First-principles data

* amorphous In-Ga-Zn oxide (In:Ga:Zn = 5:1:3), Ga atom (bonded to 4 O at 1.82 to 1.88 Å) (the higher in coupling of 2 such), defect-free, quenched sample 1: r2SCAN with semicore states (remark: such values missed their lab check; a learned potential made the glass) ⁷¹Ga quadrupolar coupling constant C_Q 14.5 MHz
* amorphous phase of In-Ga-Zn-O with 1:1:4 cation stoichiometry, Ga atom (neighbours O at 1.82, 1.83 and 1.85 Å; H at 1.68 Å; nearest metal Zn at 2.91 Å; 1.68 Å from the defect) at an O vacancy holding one H (charge +1; as H on metal; the missing O was bonded to 1 Ga and 2 Zn; nearest metals Ga at 1.7 Å, Zn at 1.9 Å, Zn at 2.9 Å, Ga at 3.4 Å and Zn at 3.4 Å): HSE06 on r2SCAN geometries (remark: such values missed their lab check; a learned potential made the glass; the sign means little, as η is near 1) ⁷¹Ga quadrupolar coupling constant C_Q 10.6 MHz, EFG tensor asymmetry 0.90
* a-InGaZnO$_4$ cooled at a rate of 270 × 10¹² K/s, Ga atom (bonded to 5 O; 3.64 Å from the defect) at an O vacancy (charge 0; the missing O was bonded to 1 In and 2 Zn; nearest metals Zn at 1.4 Å, In at 1.7 Å, Zn at 1.8 Å, In at 3.2 Å and Zn at 3.5 Å): LAK on r2SCAN geometries (remark: such values missed their lab check; a learned potential made the glass; the structure isn't a minimum in HSE06) ⁷¹Ga quadrupolar coupling constant C_Q 26.9 MHz
* amorphous form of Ga$_2$O$_3$, Ga atom (bonded to 5 O; 2.76 Å from the defect) at interstitial H (charge -1; as a hydroxyl; nearest metals Ga at 2.4 Å, Ga at 2.7 Å, Ga at 2.8 Å, Ga at 2.9 Å and Ga at 3.1 Å): r²SCAN (remark: such values missed their lab check; a learned potential made the glass; metals trap two of the electrons, and in HSE06 such forms are almost never as stable as charge +1) ⁷¹Ga quadrupolar coupling constant C_Q 16.2 MHz, EFG tensor asymmetry 0.39
* non-crystalline Ga-Zn oxide of metal composition Ga:Zn = 1:2, Ga atom (neighbours O at 1.79, 1.84 and 1.86 Å; H at 1.65 Å; nearest metal Zn at 2.98 Å; 1.65 Å from the defect) at an O vacancy holding one H (charge +1; as H on metal; the missing O was bonded to 2 Ga and 1 Zn; nearest metals Ga at 1.8 Å, Zn at 1.9 Å, Zn at 2.5 Å, Ga at 3.2 Å and Zn at 3.6 Å): r²SCAN (remark: such values missed their lab check; a learned potential made the glass; includes a lasting rearrangement of the glass) ⁷¹Ga quadrupolar coupling constant C_Q -8.6 MHz, EFG tensor asymmetry 0.86
* amorphous phase of In-Ga-Zn-O with 2:3:1 cation stoichiometry, Ga atom (bonded to 4 O; 2.35 Å from the defect) at interstitial H (charge +1; as a hydroxyl; nearest metals Ga at 2.4 Å, In at 2.6 Å, In at 2.9 Å, Zn at 3.0 Å and Ga at 3.1 Å): r²SCAN (remark: such values missed their lab check; a learned potential made the glass; includes a lasting rearrangement of the glass) ⁷¹Ga quadrupolar coupling constant C_Q 16.9 MHz, EFG tensor asymmetry 0.40
* amorphous In-Ga-Zn oxide (In:Ga:Zn = 3:2:1), Ga atom (bonded to 4 O; 3.80 Å from the defect) at an O vacancy holding one H (charge +1; as H on metal; the missing O was bonded to 2 In, 1 Ga and 1 Zn; nearest metals Ga at 1.9 Å, Zn at 2.5 Å, In at 2.7 Å, In at 3.1 Å and In at 3.6 Å): r²SCAN (remark: such values missed their lab check; a learned potential made the glass) ⁷¹Ga quadrupolar coupling constant C_Q -14.5 MHz, EFG tensor asymmetry 0.47
* amorphous phase of In-Ga-Zn-O with 2:2:1 cation stoichiometry, Ga atom (bonded to 5 O; 3.82 Å from the defect) at interstitial H (charge -1; as a hydroxyl; nearest metals Zn at 2.4 Å, Ga at 2.5 Å, In at 2.5 Å, In at 3.0 Å and Ga at 3.2 Å): HSE06 on r2SCAN geometries (remark: such values missed their lab check; a learned potential made the glass; it may ionize in a larger cell; metals trap two of the electrons, and in HSE06 such forms are almost never as stable as charge +1) ⁷¹Ga quadrupolar coupling constant C_Q -10.2 MHz
* amorphous phase of In-Ga-Zn-O with 1:2:1 cation stoichiometry, Ga atom (bonded to 5 O; 3.03 Å from the defect) at interstitial H (charge +1; as a hydroxyl; nearest metals Ga at 2.5 Å, In at 2.7 Å, Zn at 2.7 Å, In at 2.9 Å and Ga at 2.9 Å): r²SCAN (remark: such values missed their lab check; a learned potential made the glass) ⁷¹Ga quadrupolar coupling constant C_Q 13.1 MHz, EFG tensor asymmetry 0.53
* amorphous phase of In-Ga-Zn-O with 10:1:1 cation stoichiometry, Ga atom (bonded to 5 O; 2.38 Å from the defect) at interstitial H (charge -1; as a hydroxyl; nearest metals Zn at 2.3 Å, Ga at 2.4 Å, In at 2.6 Å, In at 2.6 Å and In at 2.9 Å): r²SCAN (remark: such values missed their lab check; a learned potential made the glass; it may ionize in a larger cell; metals trap two of the electrons, and in HSE06 such forms are almost never as stable as charge +1; includes a lasting rearrangement of the glass) ⁷¹Ga quadrupolar coupling constant C_Q -8.6 MHz, EFG tensor asymmetry 0.59
* amorphous In-Ga oxide (In:Ga = 1:2), Ga atom (bonded to 4 O; 3.26 Å from the defect) at an O vacancy holding one H (charge -1; as H on metal; the missing O was bonded to 4 In; nearest metals In at 2.0 Å, In at 2.1 Å, In at 2.2 Å, In at 2.8 Å and Ga at 3.3 Å): r²SCAN (remark: such values missed their lab check; a learned potential made the glass; metals trap two of the electrons, and in HSE06 such forms are almost never as stable as charge +1) ⁷¹Ga quadrupolar coupling constant C_Q 7.5 MHz, EFG tensor asymmetry 0.31
* amorphous phase of In-Ga-Zn-O with 3:1:2 cation stoichiometry, Ga atom (bonded to 4 O; 3.55 Å from the defect) at an O vacancy holding one H (charge -1; as H on metal; the missing O was bonded to 3 In; nearest metals In at 1.5 Å, In at 2.2 Å, Ga at 2.5 Å, In at 2.7 Å and In at 3.5 Å): LAK on r2SCAN geometries (remark: such values missed their lab check; a learned potential made the glass; it may ionize in a larger cell; metals trap two of the electrons, and in HSE06 such forms are almost never as stable as charge +1; includes a lasting rearrangement of the glass) ⁷¹Ga quadrupolar coupling constant C_Q -10.8 MHz